Simulation summary

Q: What does hybrid DFT (HSE06) give for the CaIrO3-type NaCoF3 (1 1 0) surface (5.7 Å film)?
A: The ionization energy is 6.62 eV.

Q: What does hybrid DFT (HSE06) give for the NiGeO3 (0001) surface (space group R-3, No. 148) (18.2 Å film)?
A: The ionization energy is 6.42 eV.

Q: What does PBEsol+D3(BJ) give for a (11-20) film of Cs4KH5 (about 9 Å thick (on the ordered crystal's own axes), with Rb for the outermost Cs)?
A: The ionization energy is 2.85 eV.

Task: estimate the HLE16 result for a nanosheet of MoO2Cl2 (molybdenum(VI) dichloride dioxide).
Answer: ionization energy 9.99 eV

Task: estimate the DFT (r2SCAN) result for the (101) surface of tetragonal TlS (space group I4/mcm) (7.7 Å film).
Answer: ionization energy 5.19 eV

Task: estimate the hybrid DFT (HSE06) result for a (11-20) slab of PbS (lead(II) sulfide) (space group P63/mmc, No. 194) (10.2 Å film).
Answer: ionization energy 4.45 eV
Experiment gives PbS (Fm-3m) an ionisation energy of 5 eV (photoemission threshold).

Q: What does hybrid DFT (HSE06) give for the In3Al2P5 (0 1 0) surface (space group Cm, No. 8) (4.0 Å film)?
A: The ionization energy is 6.13 eV.

Task: estimate the MS-PBEl result for the Pb2CdSeTe2 (0 1 0) surface (space group Imm2, No. 44) (12.4 Å film).
Answer: ionization energy 4.28 eV

Q: What does hybrid DFT (HSE06) give for the orthorhombic silver indium diselenide (0 1 0) surface (4.3 Å film)?
A: The ionization energy is 6.18 eV.

Task: estimate the r2SCAN+rVV10 result for the Pb2CdS2Se (0 1 0) surface (space group P1, No. 1) (8.4 Å film).
Answer: ionization energy 4.92 eV

Q: What does HSE03 give for the MgLu2TiO6 (0 1 0) surface (space group P21/c, No. 14) (11.1 Å film)?
A: The ionization energy is 6.94 eV.

Q: What does DFT (LDA) give for a nanosheet of InGaSeTe (remark: doubtful)?
A: The ionization energy is 5.55 eV.

Q: What does HISS give for the In3N2P (1 0 0) surface (space group Imm2, No. 44) (7.4 Å film)?
A: The ionization energy is 5.95 eV.

Q: What does r2SCAN+D3(BJ)-ATM give for the SrMg2O3 (1 0 0) surface (space group Immm, No. 71) (6.7 Å film)?
A: The ionization energy is 4.63 eV.

Task: estimate the r2SCAN+rVV10 result for the InAlPSb (11-20) surface (space group R3m, No. 160) (8.4 Å film).
Answer: ionization energy 5.14 eV

Task: estimate the hybrid DFT (HSE06) result for the CsZnInP2 (1 0 0) surface (space group C2/m, No. 12) (13.3 Å film).
Answer: ionization energy 3.95 eV